the gas-phase ion-pair formation e⁻ + TaCl3(OiPr) → TaCl3⁻ + OiPr⁺ (rearranged) + e⁻ was studied in B2GP-PLYP-D3(BJ)//ωB97X-D3(BJ) (remark: not checked against measurements; a ground state's spin is unsure), where its 0 K thermochemical limit for the reaction equals 9.15 eV.
the gas-phase dissociative electron attachment e⁻ + SnCl3(OEt) → SnCl3 + OEt⁻ was studied in PBE0-D3(BJ)//ωB97X-D3(BJ) (remark: not checked against measurements), where its 0 K thermochemical limit for the reaction equals 1.38 eV.